Computed values

[r²SCAN molecular dynamics] F-modified Si(100) (13.5 F nm⁻² added to the bare p(2×2) buckled-dimer reconstruction), one impact of a neutral 15 eV Ar atom, incident along the normal, aimed at a point 0.1 Å from the middle of the widest gap between the top atoms, on a line that passes 1.44 Å from F 0.5 Å below the top and 0.89 Å from Si 3.5 Å below the top, slab at 0 K, depths below the host's highest atom, negative above it (remark: one trajectory, not a mean): nearest-neighbor distance of the projectile at t = 1.3 fs = 3.26 angstrom, nearest-neighbor distance of the projectile at t = 8.9 fs = 2.90 angstrom, nearest-neighbor distance of the projectile at t = 16.6 fs = 2.66 angstrom, nearest-neighbor distance of the projectile at t = 24.3 fs = 2.17 angstrom, nearest-neighbor distance of the projectile at t = 32.6 fs = 1.93 angstrom, nearest-neighbor distance of the projectile at t = 41.7 fs = 2.15 angstrom
[r²SCAN molecular dynamics] hydroxylated (-111) surface of monoclinic HfO2, with 2.3 terminal and 2.3 bridging OH per nm², after 4.6 OH per nm² have been exchanged for F, one impact of a neutral 25 eV Ar atom, incident along the normal, on a line that passes 1.81 Å from O 0.2 Å below the top and 0.91 Å from O 1.0 Å below the top, slab at 0 K, depths below the host's highest atom, negative above it (remark: one trajectory, not a mean): nearest-neighbor distance of the projectile at t = 45.9 fs = 2.13 angstrom, nearest-neighbor distance of the projectile at t = 87.1 fs = 2.38 angstrom, nearest-neighbor distance of the projectile at t = 120 fs = 3.11 angstrom, nearest-neighbor distance of the projectile at t = 135 fs = 3.26 angstrom, nearest-neighbor distance of the projectile at t = 165 fs = 3.36 angstrom